DFT results

Co4Pt3 (I4/mmm) by MACE-MPA-0 (machine-learned potential) -> ΔEf 0.0 eV atom⁻¹
rubidium tetrachlorochromate(II) (I4/mmm) by PBEsol -> ΔEf -1.6 eV atom⁻¹
SnNbVS6 (P3m1) by LDA (remark: doubtful: it includes the strain energy of another functional's geometry) -> ΔEf -0.8 eV atom⁻¹
RuIr5Ga4 (P4/mmm) by PBEsol -> ΔEf -0.3 eV atom⁻¹
SrOs2O6 (P-31m) by LDA (remark: doubtful: it includes the strain energy of another functional's geometry) -> ΔEf -1.8 eV atom⁻¹
Ge3AsP2 (C2/m), atomically thin sheet, layer number N = 1 by MACE-MPA-0+D3(BJ) (machine-learned potential) -> ΔEf 0.1 eV atom⁻¹
ZrMoO5 (C2/c) by HSE06 (remark: doubtful: it relaxed to a cell whose proportions differ from the given one's by over 8%) -> ΔEf -2.6 eV atom⁻¹
ordered Zr3Se1.5S0.5 (Amm2) by PBEsol -> ΔEf -1.2 eV atom⁻¹
In3Ga5Se4S4 (Pm), atomically thin sheet, layer number N = 1 by r²SCAN+D3(BJ) -> ΔEf -0.7 eV atom⁻¹
Mg3TiRh4 (R-3m) by mBEEF (remark: doubtful: it includes the strain energy of another functional's geometry) -> ΔEf -0.8 eV atom⁻¹
As3Se4 (R-3m), sheet, 1 layer by r²SCAN+rVV10 -> ΔEf 0.0 eV atom⁻¹
In3Al2P3Sb2 (R3m) by HSE06 (remark: doubtful: it includes the strain energy of another functional's geometry) -> ΔEf -0.3 eV atom⁻¹
HfNb2Zr3GeSi2 (Amm2) by optB88-vdW (remark: doubtful: it includes the strain energy of another functional's geometry) -> ΔEf -0.5 eV atom⁻¹
TaNiGe (Pnma) by r²SCAN+rVV10 -> ΔEf -0.5 eV atom⁻¹
CrRuIrGa (F-43m) by BEEF-vdW (remark: not the ground state; doubtful: it includes the strain energy of another functional's geometry) -> ΔEf -0.3 eV atom⁻¹
Ba3In2Bi4 (C2/m) by HSE06 (remark: doubtful: it includes the strain energy of another functional's geometry) -> ΔEf -0.8 eV atom⁻¹
Zr3NbTe8 (R-3m) by HSE06+D3(BJ) (remark: doubtful: it includes the strain energy of another functional's geometry) -> ΔEf -0.8 eV atom⁻¹
ordered ZrTe0.5Se1.5 (Cm) by r2SCAN -> ΔEf -1.2 eV atom⁻¹
In2Sb2S3Te3 (R3m) by PET-OMAD-S+D3(BJ) (machine-learned potential) -> ΔEf -0.4 eV atom⁻¹
Lu2Cu2Co2AsP3 (C2) by SevenNet-l3i5 (machine-learned potential) -> ΔEf -0.7 eV atom⁻¹
WCr (Pm-3m) by HSE06 (remark: doubtful: it includes the strain energy of another functional's geometry) -> ΔEf 0.5 eV atom⁻¹
LaNi2BiSb (P4/nmm) by MS-PBEl (remark: doubtful: it includes the strain energy of another functional's geometry) -> ΔEf -0.6 eV atom⁻¹
Pt3TeSe4S (Cm) by PET-OMat-S (machine-learned potential) (remark: doubtful: it includes the strain energy of another functional's geometry) -> ΔEf -0.4 eV atom⁻¹
Sc3Se2S (Immm) by LDA (remark: doubtful: it includes the strain energy of another functional's geometry) -> ΔEf -1.9 eV atom⁻¹
AgRa2ReS2O4 (I4/mmm) by r2SCAN -> ΔEf -1.7 eV atom⁻¹
In5AlAs2P4 (P1) by r2SCAN -> ΔEf -0.4 eV atom⁻¹
Nb2W2CN3 (P3m1) by PBEsol -> ΔEf -0.8 eV atom⁻¹
Tl6SePo2 (C2/m) by r²SCAN-L (remark: doubtful: it includes the strain energy of another functional's geometry) -> ΔEf -0.3 eV atom⁻¹
HfCo2P2 (P-3m1) by PET-OMat-S (machine-learned potential) -> ΔEf -0.9 eV atom⁻¹
CrPt12Pd3 (P4/mmm) by SCAN+rVV10 (remark: doubtful: it includes the strain energy of another functional's geometry) -> ΔEf -0.1 eV atom⁻¹
MgLaZn2In (F222) by PBEsol -> ΔEf -0.4 eV atom⁻¹
ordered SnSe1.5Te0.5 (Pm), atomically thin sheet, layer number N = 1 by rVV10 -> ΔEf -0.1 eV atom⁻¹